Simulation summary

compound	space group	method	result
BiCu₃Co₄O₁₂	Im3̄, no. 204	r2SCAN+U	B_0 243 GPa
Tl₃LaBr₆	P2₁/c, no. 14	r2SCAN+rVV10	avg. Bader vol. (Tl) 32.3 Å3; avg. Bader vol. (La) 21.6 Å3; avg. Bader vol. (Br) 40.1 Å3